F12Ni5Sn in I41md, tetragonal / r2SCAN+U / maximum altermagnetic spin splitting: 0.18 eV / average AM spin splitting: 0.044 eV / energy gain of the most stable altermagnetic configuration over the lowest non-altermagnetic one: 1.3 meV per magnetic atom
HfInS5Sc in C2/c, monoclinic / r2SCAN+rVV10 / ΔH_f: -1.57 eV per atom
BGa in Cccm, orthorhombic / r²SCAN / ρ: 4.88 g/cm3 / energy above the convex hull of competing phases: 71 meV atom⁻¹ / crystal binding energy relative to isolated atoms: 4.44 eV per atom / density of states at the Fermi energy: 0.15 per eV per atom
BeCoCu in P4/mmm, tetragonal / PBEsol / ρ: 7.64 g/cm3 / energy above the convex hull of competing phases: 162 meV atom⁻¹ / density of states at the Fermi energy: 0.86 per eV per atom
Sc2PdGe in P21/m, (100) surface / r²SCAN / E_surf: 1.13 J/m^2
Hf3RhTa in I4mm, tetragonal / r²SCAN / ΔH_f: -0.30 eV per atom
Mn2PrSi2 in I4/mmm, tetragonal / r²SCAN / shear modulus: 69 GPa / elastic modulus: 164 GPa
InAlNbSe5 in C2 / r2SCAN+rVV10 / ΔH_f: -0.87 eV per atom
GaN5Y4 in Cmc21, orthorhombic / r²SCAN / calculated bandgap: 1.04 eV
TlIn3S5 in P21/m / r²SCAN / ΔH_f: -0.75 eV per atom
Ca2O5Y2 in Pnma, orthorhombic / r²SCAN / magnetic moment: 0.00 μ_B/atom
Ge3Nb in P42/mnm, tetragonal / r²SCAN / mean atomic volume: 20.4 Å³ per atom
Be4P2Te in P42/nmc / HSE06 / calculated smallest direct gap: 1.30 eV
YRuO4 in P2/c / r2SCAN+rVV10 / magnetic moment: 0.00 μ_B/atom
As9Ga6Li in F-43m, cubic / r²SCAN / bulk modulus B: 60 GPa
TcSi in P213 / r²SCAN / ΔH_f: -0.52 eV per atom
AlCu in P-3m1, trigonal, nonmagnetic calculation / r2SCAN+rVV10 / ΔH_f: -0.18 eV per atom [experiment: AlCu (C2/m): formation enthalpy -9.8 kcal/mol, or -0.212 eV/atom (298 K)]
OZn2 in R-3m, rhombohedral / r²SCAN / ρ: 6.31 g/cm3 / energy above the convex hull of competing phases: 265 meV atom⁻¹ / crystal binding energy relative to isolated atoms: 2.75 eV per atom / density of states at the Fermi energy: 0.08 per eV per atom
BIn2 in P21/m, monoclinic / r²SCAN / ρ: 6.11 g/cm3 / crystal binding energy relative to isolated atoms: 3.61 eV per atom / density of states at the Fermi energy: 0.31 per eV per atom
Ni8Pt in P-3m1 / r²SCAN / shear modulus: 107 GPa / elastic modulus: 274 GPa
Nb2O7V in C2, monoclinic / r2SCAN+U+rVV10 / ρ: 4.39 g/cm3 / energy above the convex hull of competing phases: 45 meV atom⁻¹
MnZn2 in Fd-3m / r²SCAN / ΔH_f: -0.10 eV per atom
As2O6Sr(10-11) surface in P-31m, trigonal / r2SCAN+rVV10 / E_surf: 0.88 J/m^2
GeIn2Se5 in Pc, monoclinic / r2SCAN+rVV10 / ΔH_f: -0.52 eV per atom